DFT results

Sr3Au3In8 (space group No. 71)
functional: r2SCAN meta-GGA
wavelength at the reflectance minimum: 620 nm
reflectivity at the dip: 61 %

wadeite-type Rb2TiSi3O9
functional: HSE06 hybrid DFT
theoretical electronic band gap: 5.10 eV

ordered W0.25Mo0.75Te0.5SeS0.5 (space group No. 156)
functional: r²SCAN+rVV10
interband transition threshold: 1.07 eV
fraction of incident sunlight absorbed by an opaque specimen: 59 %
T_vis of a 10 nm film: 26 %
spectral width of the hyperbolic regime: 0.00 eV
avg. Im ε_inter for λ from 800 to 2500 nm: 1.3

HfFe4Pt (space group No. 216)
functional: r2SCAN meta-GGA
total magnetic moment per atom: 1.61 μB/atom

MnAuSe2 (space group No. 166)
functional: r2SCAN meta-GGA
avg. Bader vol. (Mn): 11.2 Å³
avg. Bader vol. (Au): 29.7 Å³
avg. Bader vol. (Se): 26.1 Å³

CsEu(SO4)2 (space group P-3)
functional: r2SCAN meta-GGA
mean atoms-in-molecules (AIM) charge on Cs: 0.93 e
mean atoms-in-molecules (AIM) charge on Eu: 2.25 e
mean atoms-in-molecules (AIM) charge on S: 4.10 e
mean atoms-in-molecules (AIM) charge on O: -1.42 e

V5Si3B (space group No. 193)
functional: r2SCAN meta-GGA
spectral width of the hyperbolic regime: 0.00 eV
avg. Im ε_inter for λ from 800 to 2500 nm: 47

Rb2Bi2(SeO3)3F2 (space group No. 8)
functional: r²SCAN shifted to the HSE06 gap
refractive index n (λ → ∞): 1.90
ε∞: 3.62
refractive index n (λ = 589 nm): 1.95
long-wavelength birefringence: 0.086
Δn(589 nm): 0.094
Abbe value: 28

ScRhCuAu (space group No. 47)
functional: r2SCAN meta-GGA
remark: metallic, and in good metals electrons carry most of the heat
electronic thermal conductivity from the Wiedemann–Franz law at 300 K: 90 W m-1 K-1
K/G: 2.33
longitudinal sound velocity: 4.76 km s⁻¹
S-wave velocity VS: 2.49 km s⁻¹
mean sound velocity vm: 2.78 km s⁻¹
θD: 334 K
amorphous limit of the lattice thermal conductivity: 0.88 W m-1 K-1

Bi3OsO7 (space group P21)
functional: r²SCAN shifted to the HSE06 gap
theoretical onset energy in excess of the band gap Eg: 0.34 eV
direct absorption onset at α = 10 μm⁻¹: 2.11 eV
589 nm absorption coefficient due to k-conserving transitions: 9.9 per μm
limiting efficiency of a 0.5-micrometre-thick solar cell based on the direct absorption spectrum: 19.4 %

Cu2MgO4 (space group No. 88)
functional: r²SCAN shifted to the HSE06 gap
theoretical onset energy in excess of the band gap Eg: 0.19 eV
direct absorption onset at α = 10 μm⁻¹: 2.69 eV
589 nm absorption coefficient due to k-conserving transitions: 0.00 per μm
limiting efficiency of a 0.5-micrometre-thick solar cell based on the direct absorption spectrum: 15.7 %

C10H8Br2CuI2N2 (space group No. 15)
functional: r²SCAN+rVV10
mean atomic volume: 14.6 Å^3/atom

KNa2ZnF6 (space group P21/c)
functional: HSE06 hybrid DFT
size of the largest magnetic moment inside any zinc atomic sphere: 0.33 Bohr magnetons
size of the largest magnetic moment inside any fluorine atomic sphere: 0.18 Bohr magnetons

Hf2CrIr (space group No. 225)
functional: r2SCAN meta-GGA
interband imaginary permittivity ε″ at 3 eV: 17
interband imaginary permittivity ε″ at 5 eV: 9.5

hafnium pentatelluride (space group No. 8)
functional: r²SCAN shifted to the HSE06 gap + SOC
refractive index n (λ → ∞): 4.97
ε∞: 24.7
refractive index n (λ = 589 nm): 3.45
long-wavelength birefringence: 2.671
Δn(589 nm): 0.379
direct absorption onset at α = 1 μm⁻¹: 0.62 eV

Zr6O11 (space group No. 25)
functional: r2SCAN meta-GGA
mean atoms-in-molecules (AIM) charge on Zr: 2.49 e
mean atoms-in-molecules (AIM) charge on O: -1.36 e

Li2HgP4O12 (space group No. 14)
functional: r²SCAN shifted to the HSE06 gap
refractive index na at 589 nm: 1.63
RI at 589 nm (along b): 1.66
n(589 nm, E ⊥ ab): 1.68

Ti2Pt2In (space group No. 127)
functional: r2SCAN meta-GGA
colour parameter L*: 80
CIE a*: 0.00
color parameter b*: 3
colour coordinate C* (CIELAB): 3

Mo2RuPd (space group I4/mmm), 99Ru Mössbauer spectrum
functional: r2SCAN meta-GGA
isomer shift (IS) at the Ru site relative to Ru metal: 0.01 mm/s
ruthenium nuclear quadrupole coupling e²Qq: 0.01 mm/s
principal EFG component Vzz at the Ru site: 0.094 ×10²¹ V/m²
EFG asymmetry parameter η at the Ru site: 0.00

K3GaSb2 (space group No. 72)
functional: r²SCAN+rVV10
hull distance: 14 meV per atom
atomisation energy per atom: 2.43 eV/atom
density: 3.21 g/cm^3
SOC-corrected formation energy: -0.529 eV/atom

K2Pd2USe4 (space group No. 12)
functional: r²SCAN+rVV10
mean atomic volume: 24.7 Å^3/atom

Tl2AgCaCl5 (space group No. 36)
functional: r²SCAN+rVV10
hole eff. mass (a direction): 1.8 m₀
hole mass parallel to the c-axis: 2.7 m₀

brenkite (Ca2(CO3)F2)
functional: GW (G0W0 from r²SCAN)
theoretical electronic band gap: 9.38 eV

EuYSi4N7 (space group P63mc)
functional: r2SCAN meta-GGA
effective mass of holes in the a–b plane: 13 m₀
hole mass parallel to the c-axis: 24 m₀

V4W3Mo4 (space group No. 12)
functional: r2SCAN meta-GGA
PDOS(EF) of vanadium 3d orbitals per eV per atom of V: 0.62
PDOS(EF) of tungsten 5d orbitals per eV per atom of W: 0.29
PDOS(EF) of molybdenum 4d orbitals per eV per atom of Mo: 0.30

Pt6AgZn10 (space group No. 162)
functional: r2SCAN meta-GGA
C_abs/V of a small sphere in water (400–700 nm): 24 μm²/μm³
C_abs/V of a small sphere in water (700–1350 nm): 2.2 μm²/μm³

TlIn2CrBr6 (space group P21/c)
functional: r²SCAN+U+rVV10
Tl 6s electron count per atom (filled states): 1.9
occupied Tl 6s band centre relative to the VBM: -4.35 eV
Tl 6p electron count per atom (filled states): 0.9
In 5s electron count per atom (filled states): 1.9
occupied In 5s band centre relative to the VBM: -2.38 eV
In 5p electron count per atom (filled states): 0.9

Hf2ZnIn (space group P4/mmm)
functional: r2SCAN meta-GGA
remark: metallic, and in good metals electrons carry most of the heat
electronic thermal conductivity from the Wiedemann–Franz law at 300 K: 18 W m-1 K-1
K/G: 2.33
longitudinal sound velocity: 3.91 km s⁻¹
S-wave velocity VS: 2.04 km s⁻¹
mean sound velocity vm: 2.29 km s⁻¹
θD: 253 K
amorphous limit of the lattice thermal conductivity: 0.61 W m-1 K-1

MgIrPdZn (space group No. 47)
functional: r2SCAN meta-GGA
avg. Bader vol. (Mg): 4.9 Å³
avg. Bader vol. (Ir): 22.2 Å³
avg. Bader vol. (Pd): 18.8 Å³
avg. Bader vol. (Zn): 11.1 Å³

Ca2NbIr3 (space group No. 194)
functional: r2SCAN meta-GGA
colour parameter L*: 79
CIE a*: 2
color parameter b*: 3
colour coordinate C* (CIELAB): 3

AgMn3(CO3)4 (space group No. 155)
functional: r²SCAN+U
principal EFG component Vzz at the Ag site: -3.41 ×10²¹ V/m²
EFG asymmetry parameter η at the Ag site: 0.00
principal EFG component Vzz at the Mn site: -1.43 ×10²¹ V/m²
EFG asymmetry parameter η at the Mn site: 0.14
modulus of the manganese nuclear quadrupole coupling e²Qq/h: 11.4 MHz
highest Mn NQR frequency: 3.40 MHz

Rb3Np2ZrSe6 (space group No. 12)
functional: HSE06 hybrid DFT
theoretical direct gap Eg^dir: 0.46 eV